First-principles data

* bare θ-TaN(0001), ending in Ta, ordered monolayer of the carboxylic acid C7H6O2 (R-COOH → RCOO* + ½ H2, R = phenyl), 3.84 molecules per nm², 2 per cell: r2SCAN+rVV10 on rev-vdW-DF2 geometries (remark: not checked against measurements) substrate work function before coating 5.24 eV
* CoSi2 (Fm-3m), added Cu atom, having taken the site of one Co, which it pushed off: r2SCAN meta-GGA (remark: not checked against measurements) formation energy above that of the most favorable Cu site, at the Co-rich extreme where the formation energy of a native defect falls to zero 0.14 eV, formation energy above that of the most favorable Cu site, at the Si-rich extreme where the formation energy of a native defect falls to zero 1.08 eV, ΔE_f relative to the most stable Cu site (midpoint chemical potentials) 0.61 eV
* alpha-quartz GeO2, F incorporated on the O sublattice neighboring F incorporated on the O sublattice, lowest-energy configuration for each charge state: HSE06 hybrid DFT (remark: the pair may not be bound; energies and stresses disagree on it; its two charges lie on unlike sites or axes; not checked against measurements) pressure derivative of the (+2/0) level position above the valence-band maximum 29 meV/GPa, pressure derivative of the (+2/0) level depth below the conduction-band minimum 27 meV/GPa
* the aqueous equilibrium [TiO(H2O)5]²⁺ + C3H6O3 ⇌ [Ti(C3H5O3)(OH)(H2O)3]²⁺ + 2 H2O, ligand, in any protonation state: L-lactate: ωB97M-V/SMD//B3LYP-D4 with no outer waters (remark: not checked against measurements, and ωB97M-V/SMD's mean absolute error on binding constants is 9.3 log units) log10 equilibrium constant (25 °C) -0.4, standard-state reaction Gibbs free energy (25 °C) 2.2 kJ mol⁻¹